DFT results

A recoiling O atom in Al₂O₃ (corundum structure, bonded to 4 Al, 190-atom cell at 0 K, kicked about 3° off [0001], 49° from pointing at a bonded neighbour, on a line that passes 0.3 Å from the O atom 4.3 Å ahead, one trajectory after a recoil of 35.7 eV) was studied in r2SCAN molecular dynamics, where its kinetic energy of the primary knock-on atom at 2.74 fs equals 32.88 eV, its kinetic energy of the primary knock-on atom at 3.88 fs equals 30.33 eV, its kinetic energy of the primary knock-on atom at 5.69 fs equals 25.44 eV, its kinetic energy of the primary knock-on atom at 8.42 fs equals 18.29 eV, its kinetic energy of the primary knock-on atom at 12.56 fs equals 12.59 eV and its kinetic energy of the primary knock-on atom at 18.56 fs equals 7.27 eV. A recoiling O atom in HfO₂ (monoclinic baddeleyite structure, axes a < b < c, β = 99°, bonded to 3 Hf, 192-atom cell at 0 K, kicked along [0.79 -1 0.68], 33° from pointing at a bonded neighbour, on a line that passes 1.0 Å from the O atom 2.6 Å ahead, one trajectory after a recoil of 29.7 eV) was studied in r2SCAN molecular dynamics, where its kinetic energy of the primary knock-on atom at 28.05 fs equals 5.53 eV, its kinetic energy of the primary knock-on atom at 41.64 fs equals 3.48 eV, its kinetic energy of the primary knock-on atom at 62.87 fs equals 0.16 eV, its kinetic energy of the primary knock-on atom at 93.45 fs equals 2.71 eV, its kinetic energy of the primary knock-on atom at 139.97 fs equals 0.64 eV and its kinetic energy of the primary knock-on atom at 209.62 fs equals 0.07 eV. Within r2SCAN molecular dynamics, a recoiling C atom in SiC (F-43m) (bonded to 4 Si, 184-atom cell at 0 K, kicked along [1 0.08 0.09], 55° from pointing at a bonded neighbour, on a line that passes 0.5 Å from the C atom 4.3 Å ahead, one trajectory after a recoil of 22.6 eV) is found to have a kinetic energy of the primary knock-on atom at 2.36 fs of 20.34 eV, a kinetic energy of the primary knock-on atom at 3.55 fs of 18.11 eV, a kinetic energy of the primary knock-on atom at 4.78 fs of 15.76 eV, a kinetic energy of the primary knock-on atom at 7.47 fs of 11.94 eV, a kinetic energy of the primary knock-on atom at 10.56 fs of 10.58 eV and a kinetic energy of the primary knock-on atom at 16.66 fs of 5.03 eV.